Simulation summary

At the PBE level, Eu2Ni3Si5 (Ibam) shows a shear modulus of 70 GPa and an elastic modulus of 173 GPa.